Computed values

| formula | space group | case | method | result | measured |
|---|---|---|---|---|---|
| β-HgS | - | - | GGA-PBEsol | mean NN distance 2.550 Å; lattice parameter a 5.889 Å; mean S-site bond distance (CN = 4) 2.550 Å | a = 5.85 Å (cF8) |
| Re3S4Cl | P-1 | (001) in-plane biaxial strain of +3%, no out-of-plane cell relaxation | PBE+D3(BJ) | mean NN distance 2.389 Å; minimum distance from Re to its nearest neighbors 2.330 Å; longest Re–X distance (X = first-shell neighbor) 2.645 Å | - |
| BSb | - | freestanding sheet | GGA-PBEsol | mean NN distance 2.143 Å; thickness t measured between outermost atomic centres 0.000 Å; lattice parameter a 3.712 Å; mean Sb-site bond distance (CN = 3) 2.143 Å | - |
| NbWMo2S8 | Pmm2 | +2.4% strain along the [100] axis, no transverse cell relaxation | rev-vdW-DF2 | mean NN distance 2.422 Å; minimum distance from Nb to its nearest neighbors 2.455 Å; longest Nb–X distance (X = first-shell neighbor) 2.456 Å | - |
| Tl2PBr | P4/mmm | lattice fixed to that of Sc2PBr | GGA-PBEsol | mean NN distance 2.861 Å; mean Tl-site bond distance (CN = 8) 2.861 Å | - |
| AcN | P63mc | (0001) in-plane biaxial strain of +1.5%, no out-of-plane cell relaxation | r²SCAN | mean NN distance 2.565 Å; minimum distance from N to its nearest neighbors 2.565 Å; longest N–X distance (X = first-shell neighbor) 2.576 Å | - |
| InGa3Sb2P6 | P-4m2 | on the lattice of InGa3Al2P6 | GGA-PBEsol | mean NN distance 2.338 Å; mean Sb-site bond distance (CN = 4) 2.557 Å | - |
| L21 CrCo2Al | - | (001) in-plane biaxial strain of +2.4%, no out-of-plane cell relaxation | GGA-PBEsol | mean NN distance 2.480 Å; minimum distance from Co to its nearest neighbors 2.480 Å; longest Co–X distance (X = first-shell neighbor) 2.480 Å | - |
| ordered In0.75Ga0.25As | P-43m | lattice fixed to that of In3GaSb4 | GGA-PBE | mean NN distance 2.782 Å; mean As-site bond distance (CN = 4) 2.830 Å | - |
| TiO2 | P42/mnm | on the lattice of SnO2 | r²SCAN | mean NN distance 2.055 Å; mean Ti-site bond distance (CN = 6) 2.065 Å | - |
| CoRuGeSi | P21 | on the lattice of CoNiGeSi | GGA-PBE | mean NN distance 2.332 Å; mean Ru-site bond distance (CN = 13) 2.628 Å | - |
| ordered Zr0.5Ti0.5Te2 | - | freestanding sheet, under an in-plane biaxial strain of -1.5% | GGA-PBEsol | mean NN distance 2.777 Å; thickness t measured between outermost atomic centres 3.672 Å; minimum distance from Te to its nearest neighbors 2.759 Å; longest Te–X distance (X = first-shell neighbor) 2.850 Å | - |
| Ge2SbGaTe5 | P3m1 | -2.4% biaxial strain in the (0001) plane, other dimensions held | rev-vdW-DF2 | mean NN distance 2.893 Å; minimum distance from Te to its nearest neighbors 2.753 Å; longest Te–X distance (X = first-shell neighbor) 3.154 Å | - |
| Ti4Co7Ge3Si3 | R3m | (0001) in-plane biaxial strain of -3%, no out-of-plane cell relaxation | r²SCAN | mean NN distance 2.330 Å; minimum distance from Co to its nearest neighbors 2.228 Å; longest Co–X distance (X = first-shell neighbor) 2.664 Å | - |
| ScNbO4 | Pmn21 | lattice fixed to that of YNbO4 | GGA-PBEsol | mean NN distance 1.957 Å; mean Sc-site bond distance (CN = 7) 2.261 Å | - |
| HgHfNSb | P3m1 | on the lattice of HgTiNSb | GGA-PBE | mean NN distance 2.284 Å; first-shell ⟨d⟩ at the Hf site 1.908 Å | - |
| Sb2Se3 | Pnma | (100) in-plane biaxial strain of +2%, no out-of-plane cell relaxation | PBE+D3(BJ) | mean NN distance 2.684 Å; minimum distance from Sb to its nearest neighbors 2.631 Å; longest Sb–X distance (X = first-shell neighbor) 3.191 Å | - |
| As2CO5 | Imm2 | lattice fixed to that of Sb2CO5 | PBE+D3(BJ) | mean NN distance 1.679 Å; first-shell ⟨d⟩ at the As site 2.260 Å | - |
| AgSbSe2 | R-3m | lattice fixed to that of AgAsSe2 | GGA-PBEsol | mean NN distance 2.712 Å; mean Sb-site bond distance (CN = 6) 2.801 Å | - |
| CoRu | Pm-3m | lattice fixed to that of CoFe | GGA-PBE | mean NN distance 2.462 Å; mean Ru-site bond distance (CN = 8) 2.462 Å | - |
| HfVS3Se | - | freestanding sheet | LDA | mean NN distance 2.394 Å; thickness t measured between outermost atomic centres 3.062 Å; lattice parameter a 3.360 Å; cell parameter along the b axis 5.847 Å; mean V-site bond distance (CN = 6) 2.398 Å | - |
| cubic BaTiO3 | Pm-3m | (001) in-plane biaxial strain of +2%, no out-of-plane cell relaxation | GGA-PBE | mean NN distance 2.205 Å; minimum distance from Ba to its nearest neighbors 2.881 Å; longest Ba–X distance (X = first-shell neighbor) 2.909 Å | - |
| SnIn2Se4 | - | freestanding sheet | rev-vdW-DF2 | mean NN distance 2.752 Å; thickness t measured between outermost atomic centres 10.20 Å; lattice parameter a 4.022 Å; mean In-site bond distance (CN = 6) 2.834 Å | - |
| Ti4CN3 | R-3m | +3% biaxial strain in the (0001) plane, other dimensions held | GGA-PBEsol | mean NN distance 2.150 Å; minimum distance from N to its nearest neighbors 2.146 Å; longest N–X distance (X = first-shell neighbor) 2.179 Å | - |